Simulation summary

Task: estimate the HSE06 ΔSCF on r2SCAN+rVV10 geometries result for a surface Hf atom (bonded to 6 O, and to F of the adsorbate; 0.8 Å below the adsorbate-free surface's top heavy atom) beside the adsorbed product of the step MoF6 → MoF5* + F* on clean monoclinic HfO$_{2}$($\bar{1}$11) surface (areal coverage of 0.76 per square nanometer) (remark: its lab check passed, but had no case like this; the product may have lower forms; less sure for a transition metal in a compound).
Answer: Hf 4f7/2 BE shift from the substrate signal 0.14 eV

Task: estimate the a collision-limit estimate on PBE0-D3(BJ) result for the gas-phase reaction Cr(PF3)4 → Cr(PF3)3 + PF3 (remark: not checked against measurements; a ground state's spin is unsure).
Answer: log10 of an upper bound on the high-pressure rate constant in s⁻¹ at 200 °C 8.6, log10 of an upper bound on the high-pressure rate constant in s⁻¹ at 300 °C 10.9 and log10 of an upper bound on the high-pressure rate constant in s⁻¹ at 400 °C 12.5

Task: estimate the rev-vdW-DF2 result for the reaction SiH4* + F* → SiH3* + HF* on Si-terminated Mo3Si(110) (remark: not checked against measurements).
Answer: ΔE of reaction with adsorbates at infinite separation 1.17 eV

Task: estimate the r2SCAN with HSE06 band edges result for Ce incorporated on the Ge sublattice in zinc-blende Ge0.5Si0.5 (remark: less sure for a partly filled d or f shell; a charge may not be stable; not converged with the cell's size; not checked against measurements).
Answer: charge-state transition level (1+/0) referenced to the VBM 0.40 eV, charge-state transition level (1+/0) under the CBM 0.69 eV, charge-state transition level (0/1-) referenced to the VBM 0.44 eV and charge-state transition level (0/1-) under the CBM 0.65 eV

Q: What does ωB97M-V with measured sublimation enthalpies and rev-vdW-DF2's formation energy of the solid give for the reaction Pt(CH3)2(cod)(g) + 1/3 Si3H8(g) → PtSi(s) + 5 C2H2(g) + 16/3 H2(g) (cod: 1,5-cyclooctadiene) (remark: this method missed its lab check)?
A: The ΔH(298 K) of reaction is 9.11 eV.

Task: estimate the HSE06 on r2SCAN geometries result for an O atom (bonded to 1 Ga and 3 Zn; 3.74 Å from the defect) at interstitial H (charge -1; as a hydroxyl; nearest metals Ga at 2.4 Å, Ga at 2.7 Å, In at 2.7 Å, Ga at 2.8 Å and Ga at 3.1 Å) in non-crystalline In–Ga–Zn oxide with [In]:[Ga]:[Zn] = 2:1:1 (remark: such values missed their lab check; a learned potential made the glass; the structure isn't a minimum in HSE06; it may ionize in a larger cell; metals trap two of the electrons, and in HSE06 such forms are almost never as stable as charge +1).
Answer: electric quadrupole coupling constant C_Q of the O-17 nucleus -2.97 MHz

Task: estimate the r2SCAN+rVV10 result for a C atom (bonded to 2 H and C, and to Si of the surface; one of 2 alike) of intact adsorbed C2H4 on clean (100) surface of silicon with p(2×2) ordering of buckled dimers (areal coverage of 0.85 per square nanometer).
Answer: bond length d(C-H) 1.09 Å, carbon–carbon bond length 1.56 Å, C(adsorbate)-Si(surface) bond distance 1.94 Å and height along the surface normal, measured from the adsorbate-free slab's topmost heavy atom 1.5 Å

Task: estimate the transition-state theory on ωB97M-V//r2SCAN+rVV10 result for the reaction O-H* + Ru(EtCp)2 → O-Ru(EtCp)* + EtCpH (Ru(EtCp)2 = bis(ethylcyclopentadienyl)ruthenium) at a full inhibitor layer of trimethoxy(propyl)silane (bound by Si(nPr)(OMe)3 + H* → SiC5H13O2* + CH4O; 1.6 per nm²), less one molecule per cell, on amorphous Ta$_{2}$O$_{5}$ with 4.7 OH/nm² (1.27 nm² supercell, gas pressure 10 Pa) (remark: not checked against measurements; from a constrained structure, not a true saddle; one patch of a glass that a learned potential made; the product can fall back, so it assumes a further step that takes 1 s; the slab has a lower form; with estimated vibrations).
Answer: log10(r$_{net}$ / s⁻¹) per site at 150 °C, competing reactions neglected -12.0, log10(r$_{net}$ / s⁻¹) per site at 250 °C, competing reactions neglected -10.6 and log10(r$_{net}$ / s⁻¹) per site at 350 °C, competing reactions neglected -8.2

Q: What does transition-state theory on CCSD(T)//PBE0-D3(BJ) give for the gas-phase reaction TeH(NHMe) → Te + MeNH2 (remark: not checked against measurements; the products need a change of spin)?
A: The log10 k∞ (s⁻¹) at 200 °C is -2.9, the log10 k∞ (s⁻¹) at 300 °C is -0.1 and the log10 k∞ (s⁻¹) at 400 °C is 1.9.

Task: estimate the r2SCAN-D4//ωB97X-D3(BJ) result for the gas-phase dissociation SiCl2Br2 → SiCl2Br + Br (remark: not checked against measurements).
Answer: bond dissociation energy at 0 K 3.76 eV

Task: estimate the r2SCAN result for the hcp Ru(0001) / 4 atomic planes of bcc Ta(110) / CsCl-type NiAl(110) junction (layers given from bottom to top, coincidence supercell of 15:12:8 surface cells, strain ≤ 2.5%, close-packed directions rotated by 4° then 4° from one crystal to the next) (remark: an idealized interface).
Answer: interlayer spacing (between the Ta and the upper NiAl) 2.32 Å, shortest distance from Ta atoms in the tantalum layer to Al atoms in the upper NiAl 2.69 Å and shortest distance from Ta atoms in the tantalum layer to Ni atoms in the upper NiAl 2.55 Å

Task: estimate the r2SCAN+rVV10 result for wurtzite AlN with 8.33% B on the cation sublattice ((0001) thin film under 0% biaxial strain, one quasirandom Al$_{44}$B$_{4}$N$_{48}$ supercell).
Answer: mean Z* of Al normal to the c axis 2.53 e, mean Born dynamical charge of Al along [0001] or [001] (c axis) 2.70 e, mean Z* of B normal to the c axis 2.35 e, mean Born dynamical charge of B along [0001] or [001] (c axis) 2.35 e, mean Z* of N normal to the c axis -2.52 e and mean Born dynamical charge of N along [0001] or [001] (c axis) -2.67 e

Q: What does ωB97M(2)//PBE0-D3(BJ) give for the gas-phase reaction GaCl3(NH2Me) → GaCl3 + MeNH2 (remark: this method missed its lab check)?
A: The reaction enthalpy for bond cleavage at 298 K is 149.0 kJ mol⁻¹.

Q: What does r2SCAN + harmonic transition-state theory give for a regular O atom near the interface of amorphous Al2O3 on bixbyite In2O3(001) (3.1 Å into the amorphous Al2O3 from interface 2, total charge +1, reaction: O-H → H on another O, sought towards the channel's middle) (remark: one path at one site in one model; may include a change elsewhere in the stack; an end point may not be fully relaxed; the products have a lower arrangement; only H's modes are counted; no tunnelling; not checked against measurements)?
A: The hydrogen/deuterium rate ratio of the back reaction at 125 °C is 3.5 and the hydrogen/deuterium rate ratio of the back reaction at 400 °C is 2.3.

Q: What does r2SCAN give for an O atom (bonded to 1 In and 2 Ga; 2.61 Å from the defect) at an O vacancy holding one H (charge -1; as H on metal; the missing O was bonded to 1 In, 2 Ga and 1 Zn; nearest metals Ga at 1.8 Å, In at 2.0 Å, In at 2.2 Å, Zn at 2.5 Å and In at 3.2 Å) in non-crystalline In–Ga–Zn oxide with [In]:[Ga]:[Zn] = 1:2:1 (remark: such values missed their lab check; a learned potential made the glass; the structure isn't a minimum in HSE06; metals trap two of the electrons, and in HSE06 such forms are almost never as stable as charge +1)?
A: The electric quadrupole coupling constant C_Q of the O-17 nucleus is 6.27 MHz and the EFG asymmetry parameter η is 0.13.

Q: What does r2SCAN+rVV10 give for XeF$_{2}$ on OH-terminated 4H-SiC(0001), all top-layer Si dangling bonds capped by OH (molecularly adsorbed at 1.02 per nm²) (remark: not checked against measurements; an idealized termination)?
A: The adsorption energy, defined as E(adsorbate/surface) − E(surface) − E(free adsorbate) is -0.34 eV.